DFT results

Q: What does HSE06 hybrid DFT give for a pair made of a tin-on-hafnium substitution and copper at an interstitial site (Sn(Hf)–Cu(i)) in monoclinic HfO2 (P21/c, monoclinic) (remark: some electrons of Sn_Hf–Cu_i(-3) may be the host's own; the host may rearrange around Sn_Hf–Cu_i(-3))?
A: The Eb for Sn(Hf)′′ + Cu(i)′ -> (Sn(Hf)-Cu(i))′′′ (isolated defects minus complex) is 0.19 eV.

Task: estimate the HSE06 hybrid DFT result for a pair made of a carbon-on-oxygen substitution and copper at an interstitial site (C(O)–Cu(i)) in sapphire (Al2O3) (remark: C_O–Cu_i(+4) may not be converged; a level of C_O–Cu_i may be missing).
Answer: Eb for C(O)•• + Cu(i)•• -> (C(O)-Cu(i))•••• (isolated defects minus complex) 0.28 eV

Task: estimate the HSE06 hybrid DFT result for a pair made of a carbon-on-gallium substitution and a magnesium-on-gallium substitution (C(Ga)–Mg(Ga)) in hexagonal GaN.
Answer: Eb for EF at the VBM (isolated defects minus complex) 1.31 eV, Eb for EF at midgap (isolated defects minus complex) 0.66 eV, Eb for EF at the CBM (isolated defects minus complex) 0.66 eV and Eb for neutral pair from neutral constituents (isolated defects minus complex) 3.73 eV

Q: What does HSE06 hybrid DFT give for Ta on Hf's site next to a vacancy of Zr in HfZrO4 (Pc) (an ordered alloy) (remark: Ta_Hf–v_Zr(+1) can rearrange into a lower defect; the host may rearrange around Ta_Hf–v_Zr(+1); Ta_Hf–v_Zr can rearrange into a lower defect; v_Zr(0) can rearrange into a lower defect; the host may rearrange around v_Zr(0); v_Zr can rearrange into a lower defect)?
A: The Eb for Fermi level at the host's own trapped hole's level (isolated defects minus complex) is 0.30 eV.

Task: estimate the HSE06 hybrid DFT result for a pair made of a boron-on-silicon substitution and a silicon-on-nitrogen antisite (B(Si)–Si(N)) in beta-Si3N4 (remark: B_Si–Si_N can rearrange into a lower defect).
Answer: Eb for B(Si)× + Si(N)•• -> (B(Si)-Si(N))•• (isolated defects minus complex) 3.90 eV and Eb for B(Si)× + Si(N)• -> (B(Si)-Si(N))• (isolated defects minus complex) 2.60 eV

Q: What does HSE06 hybrid DFT give for a pair made of a zirconium-on-indium substitution and hydrogen at an interstitial site (Zr(In)–H(i)) in c-In2O3?
A: The Eb for Zr(In)• + H(i)• -> (Zr(In)-H(i))•• (isolated defects minus complex) is -0.32 eV.

Q: What does PBE0 give for a pair made of a carbon-on-silicon substitution and a tin-on-silicon substitution (C(Si)–Sn(Si)) in alpha-quartz SiO2 (remark: the host may rearrange around C_Si–Sn_Si(-1))?
A: The Eb for C(Si)× + Sn(Si)′ -> (C(Si)-Sn(Si))′ (isolated defects minus complex) is 0.95 eV.

Q: What does r2SCAN meta-GGA give for a pair made of a copper-on-gallium substitution and an arsenic monovacancy (Cu(Ga)–V(As)) in zinc-blende GaAs (remark: the host may rearrange around Cu_Ga–v_As(-3); v_As can rearrange into a lower defect)?
A: The Eb for Cu(Ga)′′ + V(As)′ -> (Cu(Ga)-V(As))′′′ (isolated defects minus complex) is 0.15 eV.

Task: estimate the r2SCAN meta-GGA result for a pair made of a substitutional boron impurity and nickel at an interstitial site (B(Si)–Ni(i)) in c-Si.
Answer: Eb for B(Si)′ + Ni(i)× -> (B(Si)-Ni(i))′ (isolated defects minus complex) 0.14 eV

Task: estimate the PBE0 result for a pair made of an aluminum-on-zinc substitution and hydrogen at an interstitial site (Al(Zn)–H(i)) in Ga1 In1 O4 Zn1 (P2/m, monoclinic) (an ordered alloy).
Answer: Eb for Al(Zn)• + H(i)• -> (Al(Zn)-H(i))•• (isolated defects minus complex) -0.49 eV

Task: estimate the HSE06 hybrid DFT result for a pair made of a phosphorus-on-silicon substitution and a phosphorus-on-silicon substitution (P(Si)–P(Si)) in 3C-SiC (F-43m, cubic).
Answer: Eb for EF at the VBM (isolated defects minus complex) -0.48 eV, Eb for EF at midgap (isolated defects minus complex) -0.48 eV, Eb for EF at the CBM (isolated defects minus complex) -0.48 eV and Eb for neutral pair from neutral constituents (isolated defects minus complex) -0.48 eV

Q: What does HSE06 hybrid DFT give for a pair made of a chlorine-on-oxygen substitution and fluorine at an interstitial site (Cl(O)–F(i)) in monoclinic ZrO2 (P21/c, monoclinic) (remark: the host may rearrange around F_i(0); F_i can rearrange into a lower defect)?
A: The Eb for neutral pair from neutral constituents (isolated defects minus complex) is 4.38 eV.

Task: estimate the HSE06 hybrid DFT result for a pair made of a fluorine-on-oxygen substitution and an oxygen monovacancy (F(O)–V(O)) in zircon-type HfSiO4 (remark: the host may rearrange around F_O(-1); some electrons of v_O(-3) may be the host's own).
Answer: Eb for EF at the CBM (isolated defects minus complex) -0.63 eV

Q: What does PBE0 give for a pair made of a lithium-on-gallium substitution and a nitrogen-on-oxygen substitution (Li(Ga)–N(O)) in monoclinic Ga2O3?
A: The Eb for Li(Ga)• + N(O)•• -> (Li(Ga)-N(O))••• (isolated defects minus complex) is 4.22 eV, the Eb for Li(Ga)× + N(O)•• -> (Li(Ga)-N(O))•• (isolated defects minus complex) is 3.42 eV, the Eb for Li(Ga)× + N(O)• -> (Li(Ga)-N(O))• (isolated defects minus complex) is 2.63 eV, the Eb for Li(Ga)′ + N(O)• -> (Li(Ga)-N(O))× (isolated defects minus complex) is 1.70 eV, the Eb for Li(Ga)′′ + N(O)× -> (Li(Ga)-N(O))′′ (isolated defects minus complex) is -0.26 eV and the Eb for Li(Ga)′′ + N(O)′ -> (Li(Ga)-N(O))′′′ (isolated defects minus complex) is -1.57 eV.

Q: What does HSE06 hybrid DFT give for N on O's site next to Y on Ge's site in alpha-quartz GeO2 (P3121) (remark: N_O–Y_Ge can rearrange into a lower defect; the host may rearrange around N_O–Y_Ge(+2); the host may rearrange around N_O(+2); Y_Ge can rearrange into a lower defect)?
A: The Eb for N(O)•• + Y(Ge)× -> (N(O)-Y(Ge))•• (isolated defects minus complex) is 3.47 eV.

Q: What does HSE06 hybrid DFT give for B on Al's site next to a vacancy of Al in wurtzite AlN (P63mc) (remark: B_Al–v_Al(+3) can rearrange into a lower defect; the host may rearrange around B_Al–v_Al(+3); B_Al–v_Al can rearrange into a lower defect; v_Al can rearrange into a lower defect)?
A: The Eb for B(Al)• + V(Al)• + h⁺ -> (B(Al)-V(Al))••• (isolated defects minus complex) is 0.53 eV.

Task: estimate the HSE06 hybrid DFT result for a pair made of a phosphorus-on-tellurium substitution and a tellurium monovacancy (P(Te)–V(Te)) in zinc-blende CdTe (F-43m, cubic).
Answer: Eb for EF at midgap (isolated defects minus complex) 0.63 eV and Eb for neutral pair from neutral constituents (isolated defects minus complex) 1.38 eV

Q: What does r2SCAN meta-GGA give for a pair made of a boron-on-silicon substitution and a tin-on-germanium substitution (B(Si)–Sn(Ge)) in zinc-blende SiGe (F-43m, cubic) (an ordered alloy) (remark: B_Si–Sn_Ge(-1) can rearrange into a lower defect; B_Si(-1) can rearrange into a lower defect; Sn_Ge(0) can rearrange into a lower defect)?
A: The Eb for B(Si)′ + Sn(Ge)× -> (B(Si)-Sn(Ge))′ (isolated defects minus complex) is 0.16 eV.

Task: estimate the HSE06 hybrid DFT result for a vacancy of O next to interstitial H in Cu2O (Pn-3m).
Answer: Eb for neutral pair from neutral constituents (isolated defects minus complex) 0.38 eV

Q: What does PBE0 give for a beryllium divacancy (V(Be)–V(Be)) in wurtzite BeO (remark: v_Be–v_Be(+2) can rearrange into a lower defect; v_Be–v_Be can rearrange into a lower defect)?
A: The Eb for V(Be)• + V(Be)• -> (V(Be)-V(Be))•• (isolated defects minus complex) is -0.23 eV.

Task: estimate the PBE0 result for a boron–nitrogen divacancy (V(B)–V(N)) in h-BN (P63/mmc, hexagonal) (remark: the host may rearrange around v_B–v_N(-2); v_B can rearrange into a lower defect).
Answer: Eb for V(B)′′ + V(N)× -> (V(B)-V(N))′′ (isolated defects minus complex) 5.77 eV

Task: estimate the HSE06 hybrid DFT result for an oxygen divacancy (V(O)–V(O)) in wurtzite ZnO (remark: v_O–v_O(+4) may not be converged).
Answer: Eb for EF at the VBM (isolated defects minus complex) -1.50 eV

Task: estimate the HSE06 hybrid DFT result for a pair made of a substitutional boron impurity and a substitutional tin impurity (B(C)–Sn(C)) in cubic diamond (C).
Answer: Eb for B(C)′ + Sn(C)× + 2 h⁺ -> (B(C)-Sn(C))• (isolated defects minus complex) 2.64 eV, Eb for B(C)′ + Sn(C)× + h⁺ -> (B(C)-Sn(C))× (isolated defects minus complex) 1.37 eV and Eb for B(C)′ + Sn(C)× -> (B(C)-Sn(C))′ (isolated defects minus complex) -1.07 eV